Calculated properties

The reaction Ge-Se + NH3 → Ge-NH2 + H-Se of one molecule with one Ge-Se bond in a-GeSe (at one 2.4 Å bond picked as typical, with the attacked Ge bonded to 2 Se and 2 Ge, and the leaving Se to 2 Ge at an angle of 94° to the bond, in the product) was studied in r2SCAN+rVV10 (remark: a learned potential made the glass; other bonds change too), where its Bader effective charge of the Ge being attacked equals 0.68 e, its partial charge (Bader) on the leaving Se equals -0.32 e, its partial charge (Bader) on the molecule's N equals -1.35 e and its Bader charge on the transferred H atom equals -0.06 e.
The reaction Ge-Se + H2 → Ge-H + H-Se of one molecule with one Ge-Se bond in a-GeSe$_{2}$ (at one 2.56 Å bond picked for a low transition state, with the attacked Ge bonded to 2 Se, and the leaving Se to 2 Ge at an angle of 111° to the bond, at the transition state) was studied in r2SCAN+rVV10 (remark: a learned potential made the glass; other bonds change too; the highest of 2 saddles; a higher saddle may lie on the way), where its Bader effective charge of the Ge being attacked equals 0.75 e, its partial charge (Bader) on the leaving Se equals -0.57 e, its atoms-in-molecules (AIM) net charge of the molecule's attacking hydrogen equals -0.06 e and its Bader charge on the transferred H atom equals 0.02 e.